According to HLE17, In1 Se3 [P1] (remark: doubtful) has a direction-averaged hole mass m_h (harmonic mean) of 1.231 mₑ. According to r2SCAN, Cs1 Li1 O4 Se1 [F-43m] (remark: doubtful) has a direction-averaged hole mass m_h (harmonic mean) of 2.801 mₑ. According to PBEsol, LiSiNO [R3m] (remark: doubtful) has a direction-averaged hole mass m_h (harmonic mean) of 1.758 mₑ. At the r²SCAN+D3(BJ) level, Br5 I1 Mg1 Th1 [Cm] shows a direction-averaged hole mass m_h (harmonic mean) of 2.039 mₑ, a Γ-point frequency of the computational cell's topmost phonon branch of 291.3 cm⁻¹ and a formation energy referenced to the P-31m phases of MgThI6 and MgThBr6 of 3.000 meV/atom.